First-principles data

| crystal | method | remark | segregation energy from its most stable site in bulk Mo (negative if bound) [eV] |
|---|---|---|---|
| F diffusion along the Σ11 (332)[1-10] symmetric tilt grain boundary in bcc Mo | DFT-PBEsol | the same calculation in r2SCAN missed its lab check | -2.29 |